formula; space group; case; method; remark; result
HfTi2N3; #139; -; DFT-PBEsol; -; electronic density of states near the Fermi level (within about 0.2 eV) 0.367 states/eV per atom
VSe2; P-3m1; on the lattice of SnSe2; r2SCAN+rVV10; -; "electronic density of states near the Fermi level (within about 0.2 eV) 1.143 states/eV per atom; spin polarization P close to the Fermi level 83.12 %; largest local spin magnetic moment μ_spin 1.665 μ_B"
Ca2Hf2SiCl5; Immm; -; SCAN; doubtful; electronic density of states near the Fermi level (within about 0.2 eV) 0.213 states/eV per atom
ordered PtGe0.25Si0.75; #160; -; DFT-PBEsol; -; electronic density of states near the Fermi level (within about 0.2 eV) 0.236 states/eV per atom